Computed values

1. Ga7P2Bi3Sb2 in R3m: GGA-PBEsol enthalpy of formation 0.0 eV per atom
2. Zr2AuAg in I4/mmm: GGA-PBEsol enthalpy of formation -0.3 eV per atom
3. As4Se3O4 in Amm2: r2SCAN+D3(BJ) (remark: doubtful: it includes the strain energy of another functional's geometry) enthalpy of formation -0.4 eV per atom
4. Bi4S4ICl3 in P3m1: vdW-DF3-opt2 (remark: doubtful: it includes the strain energy of another functional's geometry) enthalpy of formation -0.7 eV per atom
5. Sc2RuAl in Fm-3m: r²SCAN enthalpy of formation -0.6 eV per atom
6. Ba3SrCa4Sn4 in Pm: GGA-PBEsol enthalpy of formation -0.7 eV per atom
7. Hf2Zn in I4/mmm: LDA enthalpy of formation -0.2 eV per atom
8. Mn4Pt3Ni in P4/mmm: r²SCAN enthalpy of formation -0.6 eV per atom
9. V3Co4Zn in R-3m: BEEF-vdW (remark: doubtful: it includes the strain energy of another functional's geometry) enthalpy of formation -0.1 eV per atom
10. CaCuP in P63/mmc: GGA-PBEsol enthalpy of formation -0.9 eV per atom
11. Sn7Se2Te5 in C2/m: vdW-DF3-opt1 (remark: doubtful: it includes the strain energy of another functional's geometry) enthalpy of formation -0.3 eV per atom
12. Sr2Pd in Fm-3m: r²SCAN enthalpy of formation -0.4 eV per atom
13. Zr4N in Pm-3m: r²SCAN enthalpy of formation -0.8 eV per atom
14. HfSnS4 in Pnc2: WC (remark: doubtful: it includes the strain energy of another functional's geometry) enthalpy of formation -0.9 eV per atom
15. Cd4SnSe5 in I4/mmm: GGA-PBEsol enthalpy of formation -0.5 eV per atom
16. Pt4S2SeOTe4 in Cm: r2SCAN+rVV10 enthalpy of formation -0.4 eV per atom
17. NbW3 in P4/mmm: RPA@r2SCAN enthalpy of formation 0.0 eV per atom
18. NaRbBi2S4 in C2: optB86b-vdW (remark: doubtful: it includes the strain energy of another functional's geometry) enthalpy of formation -0.8 eV per atom
19. Ba2Zn in I4/mcm: OFR2 (remark: doubtful: it includes the strain energy of another functional's geometry) enthalpy of formation -0.1 eV per atom
20. MgGa2SeS2Te in P1: PET-OMat-S (machine-learned potential) enthalpy of formation -0.8 eV per atom
21. GaAsO4 (gallium orthoarsenate) in I41/amd: r²SCAN enthalpy of formation -1.5 eV per atom [observed: GaAsO4 (P3121): formation enthalpy -240.6 kcal/mol, or -1.739 eV/atom (298 K)]
22. LaRu2Al2B in P4/mmm: HSE enthalpy of formation -0.8 eV per atom
23. MgYAgAu in I4/mmm: GGA-PBEsol enthalpy of formation -0.5 eV per atom
24. MgPt2Zn2Ga2 in R-3m: TM (remark: doubtful: it includes the strain energy of another functional's geometry) enthalpy of formation -0.5 eV per atom
25. HgSc2SeTe3 in P1: vdW-DF-cx enthalpy of formation -0.8 eV per atom
26. KLaGe2O6 in Imm2: BEEF-vdW enthalpy of formation -2.1 eV per atom
27. Si2Al3 in R-3m: SevenNet-0 (machine-learned potential) enthalpy of formation 0.2 eV per atom
28. Hf2ZrN2 in R-3m: r²SCAN enthalpy of formation -1.6 eV per atom
29. Sr2TeI2 in R-3m: r2SCAN+rVV10 enthalpy of formation -2.1 eV per atom
30. tetragonal yttrium niobate in I41/a: r²SCAN enthalpy of formation -3.5 eV per atom
31. BaZnH2O2At2 in Cm: LDA enthalpy of formation -1.5 eV per atom
32. SrInClBr2 in P21/m: MS2 (remark: doubtful: it includes the strain energy of another functional's geometry) enthalpy of formation -1.7 eV per atom